With DFT (r2SCAN), we obtain for Cs₂UBr₆ (cesium hexabromouranate(IV)) (Fm-3m) (remark: doubtful) a spin polarisation near the Fermi level of 100 %. With rSCAN, we obtain for MnCu4Hg5 (P4/mmm) (remark: doubtful) a spin polarisation near the Fermi level of -11.31 %. With DFT (PBEsol), we obtain for HfMn₃Zr₂ (P-3m1) (ferromagnetic configuration) a spin polarisation near the Fermi level of -50.28 % and a largest spin moment on one atom of 0.917 μB. With TPSS, we obtain for Rb2KRuF6 (Fm-3m) a spin polarisation near the Fermi level of -100 % and a largest spin moment on one atom of 0.820 μB.